Calculated properties

[r2SCAN] KZr10O2N9 (R3m): cell volume per atom = 12.4 Å³/atom
[r2SCAN] Cr6C5N (P-62m): formation energy from the elements = -0.05 eV per atom
[DD-RSH-CAM with spin-orbit coupling] CdAl2GeAs4 (I-4): calculated DD-RSH-CAM minimum direct gap minus fundamental gap = 0.03 eV
[derived from HSE06, and from the study of self-trapping (r2SCAN+rVV10, with the carrier's self-interaction removed), with any spin-orbit correction] V2TeO7 (Pca21): calculated conduction band minimum relative to the small hole polaron level, with any spin-orbit correction to E_g = 1.59 eV